Simulation summary

Compound; Space group; Method; m(Pd) [μB]
CuNi4Pd; C2/m; r2SCAN; 0.22